Simulation summary

## LiRhAl2 [Fm-3m, #225], (110) surface plane
r2SCAN+rVV10 results
surface energy: 1.61 J/m²

## Heusler Cu2HfAl, (111) surface plane
r2SCAN+rVV10 results
surface energy: 2.28 J/m²

## CaCo2Si2 [I4/mmm, #139], (103) surface plane, no spin
r2SCAN+rVV10 results
surface energy: 1.82 J/m²

## Y2MgIr2 [Immm, #71], (101) surface plane
r2SCAN results
surface energy: 1.45 J/m²

## LaRhSn2 [Cmcm, #63], (001) surface plane
r2SCAN+rVV10 results
surface energy: 1.17 J/m²

## W2OsB2 [Pnnm], (010) surface
r2SCAN+rVV10 results
surface energy: 3.24 J/m²

## BaAlSiH [P3m1, #156], (11-20) surface plane
r2SCAN+rVV10 results
surface energy: 1.01 J/m²

## ThMg2Ge2 [P4/mmm, #123], (102) surface plane
r2SCAN results
surface energy: 1.01 J/m²